amorphous In-Ga-Zn oxide (In:Ga:Zn = 2:1:1), O atom (bonded to 1 In, 2 Ga and 1 Zn at 1.87 to 2.31 Å), defect-free, quenched sample 7; HSE06 on r2SCAN geometries (remark: such values missed their lab check; a learned potential made the glass); ¹⁷O quadrupole coupling constant (C_Q) 3.09 MHz
TiCl4 on fluorinated wurtzite ZnO(10-10), surface F density 11.9 × 10¹⁴ cm⁻², coverage 0.75 per nm², reacted: split into TiCl3 (on F, O and Zn) and Cl (on Zn), 1 Ti-Cl bond opened; rev-vdW-DF2//r2SCAN+rVV10 (remark: not checked against measurements; the surface is metastable, as it has a lower form; other products may be lower); reaction energy for chemisorption from the gas, with reaction at the surface (negative = exothermic) -1.39 eV
bare tungsten(110), reaction [CH2O]* + Ru(EtCp)2 → EtCp* + [CH2O]Ru(EtCp)* (Ru(EtCp)2 = bis(ethylcyclopentadienyl)ruthenium) at a full inhibitor layer of trimethoxy(propyl)silane (bound by Si(nPr)(OMe)3 → SiC5H13O2* + CH2O* + ½ H2; 2.0 per nm²), 1.48 nm² supercell, gas pressure 10 Pa; transition-state theory on optB88-vdW//r2SCAN+rVV10 (remark: not checked against measurements; from a constrained structure, not a true saddle; the final products' energy is unknown; with estimated vibrations); log10 of the net rate per site in s⁻¹ at 150 °C, ignoring competing reactions -53.7; log10 of the net rate per site in s⁻¹ at 250 °C, ignoring competing reactions -43.5; log10 of the net rate per site in s⁻¹ at 350 °C, ignoring competing reactions -36.8
wurtzite AlN (space group P63mc), Zr on Al's site, net spin 0 μB at charge +1 and 1 μB at charge 0; HSE06 (remark: the carrier changes its orbital on the way; from an extrapolated curve; such barriers missed their lab check, and real ones can be far lower); classical electron trapping barrier from configuration-coordinate potential energy curves, defect charge +1 before capture 0.02 eV
wurtzite AlN alloyed with Lu at 16.7% of the cation sites, film orientation (0001), biaxial strain -3%, one Al40Lu8N48 SQS, switching path: uniform, via layered hexagonal; r2SCAN+rVV10; transition-state cell volume normalized per cation site 20.62 Å3; c/a ratio at the saddle point 1.582; calculated electronic band gap (at the transition state) 3.26 eV
reaction Mo((CH3)3CN)2N* → Mo((CH3)3CN)N* + (CH3)3CN* on Mo/N-terminated β-Mo2N(001); RPBE//rev-vdW-DF2 (remark: this method puts whole depositions too far uphill; the program warned about an electronic state); energy of reaction with all species adsorbed separately 0.25 eV
CsCu4Se3 (space group P4/mmm), r²SCAN geometry; PBEsol; product of bulk resistivity and electron mean free path for current along a, with constant mean free path 24.2 ×10⁻¹⁶ Ω m²; resistivity–mean free path product for transport along c, constant-λ approximation 138 ×10⁻¹⁶ Ω m²; resistivity times electron mean free path (same λ for all states, from the directional mean of the conductivity) 33.3 ×10⁻¹⁶ Ω m²
CH3C(CH2)(CH3)N* on Mo(111); rev-vdW-DF2 (remark: this method missed its lab check); reaction energy to form it from the gases CH4, NH3 and H2 1.78 eV
interstitial F in amorphous In-Ga-Zn-O with an In:Ga:Zn atomic ratio of 1:4:1, EF = E_CBM, μ = ½E(F2); HSE06 (relaxed in HSE06) (remark: a learned potential made the glass; not checked against measurements); site-to-site standard deviation of the formation energy in charge state -1 0.32 eV
C (space group Fd-3m), Al on C's site next to interstitial H, in its lowest form at each charge; HSE06 (remark: the pair may not be bound); lowest of the three principal elastic dipole components, charge -1, Fermi level pinned to the VBM (positive = lattice dilation) 31.7 eV; intermediate principal double-force moment of the defect (elastic dipole, positive = expansive), charge -1, Fermi level at the top of the valence band 35.3 eV; largest elastic dipole eigenvalue at charge -1, Fermi energy at the valence-band maximum (positive if the lattice expands) 64.5 eV
amorphous SiO2 with 4.1 OH per nm², tricarbonyl(trimethylenemethane)ruthenium adsorbed on a full inhibitor layer of (3-aminopropyl)triethoxysilane (bound by APTES + H* → SiC7H18NO2* + C2H6O; 1.4 per nm²), 1.45 nm² cell; HSE06-D3(BJ)//r2SCAN+rVV10 (remark: not checked against measurements; one patch of a glass that a learned potential made; the slab has a lower form); ΔE_ads for the molecularly adsorbed state (negative = stable) -0.64 eV
4H-silicon carbide, complex of a Mg substitutional on Si and a Cl substitutional on C, polytype 4H, defect charge -1, local symmetry C1; RPBE at r2SCAN's lattice; mean separation of the defect's magnesium atom from 3 neighbouring carbon atoms 2.023 Å
aqueous cleavage of the Si-Si bond of SiH(OH)-SiH2 in the ring SiH(OH)(SiH2)3 (a cluster model of amorphous silicon) by F⁻, microsolvated by 3 extra waters, 1 mol/L etchant, associative route; ωB97M-V/SMD//B3LYP-D4 (remark: this method missed its lab check); G_rel of the reactant complex (RC) at 25 °C, with the infinitely separated reactants set to zero 19.9 kJ mol⁻¹; free energy of the Si–F bond-forming transition state TS1 relative to the isolated reactants at 25 °C 34.3 kJ mol⁻¹; Gibbs free energy of the first intermediate (adduct) relative to the separated reactants at 25 °C 18.4 kJ mol⁻¹; second-intermediate free energy referenced to the free reactants (bond broken, entering group bonded to the centre, 25 °C) -11.8 kJ mol⁻¹; Gibbs energy ΔG of transition state 3 (hydrogen transfer step) with respect to infinitely separated reactants at 25 °C 5.5 kJ mol⁻¹; Gibbs energy ΔG of the post-reactive complex relative to the reactants at infinite separation (25 °C) -105.6 kJ mol⁻¹
free-standing (0001) film of 5 cation layers cut from layered hexagonal (P63/mmc) GaN, Miller indices referred to a 3.3 × 3.3 × 4.7 Å cell, clean surface; r2SCAN+rVV10 (remark: not checked against measurements); ⟨q_Bader⟩ of cations in cation layer 1 (surface layer = 1, average of both faces) 1.62 e; ⟨q_Bader⟩ of cations in cation layer 2 (surface layer = 1, average of both faces) 1.67 e; ⟨q_Bader⟩ of cations in cation layer 3 (surface layer = 1, average of both faces) 1.67 e
substitution of Si by B at the coincidence interface formed by the Si-terminated (111) surface of CoSi2 and the Ta-terminated (0001) surface of WC-type TaN, one impurity atom per 0.86 nm², near-coincidence match of 7:12 surface cells, in-plane rotation 10.9°, misfit accommodated by straining TaN -2.2% and -2.2%; RPBE (remark: the same calculation in r2SCAN missed its lab check; an idealized interface, with no sites tried inside the TaN; the conductor would break within itself first); Rice-Wang change in work of separation per solute atom, solute on the TaN fracture surface (negative if embrittling) 1.41 eV
reaction NiCp(NO)(g) + 5 SiH2Cl2(g) → NiSi2(s) + CpH(g) + 3 SiCl2(g) + 4 HCl(g) + NH3(g) + H2O(g); r2SCAN+rVV10//rev-vdW-DF2 (remark: this method missed its lab check, putting depositions too far uphill); reaction energy without zero-point or thermal corrections 3.51 eV; reaction free energy ΔG(T = 200 °C, pi = 1 bar for each gas) 1.01 eV; reaction free energy ΔG(T = 300 °C, pi = 1 bar for each gas) 0.45 eV; reaction free energy ΔG(T = 400 °C, pi = 1 bar for each gas) -0.11 eV
bare NiSi(010), in the setting Pnma, whose b is the shortest axis, O atom (bonded to H and C, and to Si of the surface) of intact adsorbed EtOH, coverage 0.89 per nm²; r2SCAN+rVV10 (remark: the thin slab distorts; the surface is metastable, as it has a lower form); internuclear distance of the oxygen-hydrogen bond 1.01 Å; internuclear distance of the oxygen-carbon bond 1.48 Å; adsorbate–surface O–Si bond length 1.85 Å; vertical position with respect to the top non-H surface atom prior to adsorption 1.6 Å
pseudomorphic Pd on Nb(100); RPBE (remark: the same calculation in r2SCAN+rVV10 missed its lab check on wetting); energy released per atom on forming the first monolayer from free gas-phase atoms (positive if exothermic) 4.36 eV; energy per film atom to move the first monolayer from on top of the substrate to just below its top layer 1.46 eV
gas-phase dissociative ionization e⁻ + Ir(MeCp)(C2H4) → Ir(MeCp)⁺ + C2H4 + 2 e⁻; r2SCAN-D4//ωB97X-D3(BJ) (remark: not checked against measurements); thermochemical threshold at 0 K 9.45 eV
H interstitial in amorphous In-Zn-O (In:Zn = 1:1), average for 6 sites where 1 In and 2 Zn surround the hydroxyl oxygen, Fermi energy at the conduction band edge, chemical potential set by ½H2; HSE06 (remark: a learned potential made the glass; not checked against measurements); E_f (q = +1) -1.11 eV
lone nickel adatom on suspended monolayer 1H-WS2 with one oxygen dopant replacing an S atom of the upper face; rev-vdW-DF2 on r2SCAN+rVV10 geometries (remark: the same calculation in r2SCAN+rVV10 missed its lab check); Eb at the lowest-energy site, relative to the free atom (positive = bound) 3.15 eV; relative energy of the permeation transition state (reference: isolated atom) 1.41 eV; most favourable site energy, adatom on the perfect sheet taken as zero 0.02 eV; energy relative to an adatom on the pristine sheet at the transition state for passing through 4.57 eV
otherwise H-saturated Si(111) surface, band of the Si-H stretch of SiH bonded to three Si (3 modes per cell) at the reacting site after the step SiH2Cl2(g) → SiHCl2* + H* (at two neighbouring top atoms (bare Si and bare Si)), cell area 1.2 nm²; r2SCAN+rVV10 (remark: the product may have lower forms); mean bond distance of the stretching bonds 1.491 Å; Cartesian spring constant between the bonded atoms along the internuclear axis 16.2 eV/Å²
Ir(CH3C(O)CHC(CH2)O)(acac)2 adsorbed on Al/Ir-terminated IrAl(110), acac: acetylacetonate; rev-vdW-DF2; length of the longest C-O bond within the adsorbed species 1.43 Å; length of the longest Ir-O bond within the adsorbed species 2.04 Å
amorphous InGaZnO4 quenched at 3 K/ps, O atom (bonded to 1 In, 1 Ga and 2 Zn; 2.82 Å from the defect) (the lower in shift of 2 such) at an O vacancy holding one H (charge -1; as H on metal; the missing O was bonded to 1 In, 1 Ga and 2 Zn; nearest metals Ga at 1.2 Å, Ga at 1.7 Å, Ga at 2.8 Å, Zn at 3.0 Å and In at 3.3 Å); r2SCAN (remark: not checked against measurements; a learned potential made the glass; it may ionize in a larger cell; metals trap two of the electrons, and in HSE06 such forms are almost never as stable as charge +1; without the cell's charged background, about 0.2 eV higher per unit of positive charge; with the core hole its sign may differ); O 1s binding energy shift without final-state effects, relative to the O average in the defect-free film -0.25 eV; initial-state contribution to the O 1s binding energy shift, referenced to the same atom with no defect present -0.36 eV
amorphous indium gallium oxide with an atomic In:Ga ratio of 1:1, Ga atom (bonded to 6 O; 3.69 Å from the defect) at interstitial H (charge -1; as a hydroxyl; nearest metals Ga at 2.4 Å, Ga at 2.5 Å, Ga at 2.5 Å, Ga at 2.8 Å and In at 2.9 Å); LAK on r2SCAN geometries (remark: such values missed their lab check; a learned potential made the glass; it may ionize in a larger cell; metals trap two of the electrons, and in HSE06 such forms are almost never as stable as charge +1; includes a lasting rearrangement of the glass); C_Q(⁷¹Ga) -10.2 MHz
orthorhombic Hf0.5Zr0.5O2(100) slab supported on non-crystalline SiO2, Si atom (bonded to 4 O at 1.58 to 1.67 Å; 1.5 Å from the defect's centre; 0.4 Å into the amorphous SiO2 from the interface) at an O vacancy (charge +2; 0.3 Å into the orthorhombic Hf0.5Zr0.5O2 from the interface) in a stack; HSE06 (remark: one small model of the interface; the alloy is an ordered stand-in; includes a wider rearrangement of the stack; atoms move off their sites; the defect has rebonded away from its first site); IAO partial charge on Si in the ground state 1.76 e
isolated Re⁰–Pb⁰ atom pair, lowest electronic state obtained, classical binary collision, repulsive part of the potential only, energy in the centre-of-mass frame; scalar-relativistic Hartree-Fock (remark: not checked against measurements); MTCS at 100 eV 6.23 Å²; MTCS at 300 eV 3.99 Å²; MTCS at 1000 eV 2.33 Å²; MTCS at 3000 eV 1.35 Å²
Ru9Zn7Sb8 (space group Fm-3m), r²SCAN geometry; HSE06; ⟨vF⟩ 4.70 ×10⁵ m/s
rhodium (space group Fm-3m), Sn substituting for Rh at an intrinsic stacking fault (ISF) on (111); r2SCAN (remark: not checked against measurements); ΔE_seg (site adjacent to the fault plane, nearest position, negative = segregation favored) -0.117 eV
clean p(2×2)-reconstructed Si0.5Ge0.5(100) surface with asymmetric dimers, reaction SiH3Cl → SiH3* + Cl*, 1.22 nm² supercell, gas pressure 10 Pa; transition-state theory on HSE06-D3(BJ)//r2SCAN+rVV10 (remark: r2SCAN+rVV10 missed its lab check on sticking probabilities; a lower path may exist; no saddle was found; one random arrangement of the alloy); log10 of the one-way (forward) rate per site in s⁻¹ at 250 °C, with no reverse reaction 4.5
amorphous HfO2 with 6.7 OH per 100 Å² of surface, reaction [C2H5O]* + MoCl5 → Cl* + [C2H5O]MoCl4 at a full inhibitor layer of ethanol (bound by EtOH + OH* → C2H5O* + H2O; 5.9 per nm²), less one molecule per cell,, 1.19 nm² supercell; optB88-vdW//r2SCAN+rVV10 (remark: not checked against measurements; a structure isn't fully relaxed; from a constrained structure, not a true saddle; one patch of a glass that a learned potential made; the top may be a constrained point on the way into the layer); ΔETS (vs. separated reactants) -0.34 eV
clean (0001) surface of ruthenium, C atom (in C9H10O3Ru; bonded to 2 H and C, and to 3 Ru of the surface) of reacted tricarbonyl(2,3-dimethylbutadiene)ruthenium (split into C8H10O2Ru (on Ru) and CO (on Ru)), adsorption density 0.99 nm⁻²; RPBE ΔSCF on r2SCAN+rVV10 geometries (remark: its lab check passed, but had no case like this; other products may be lower); C 1s BE (vs. EF, one-point calibration to experiment) 284.69 eV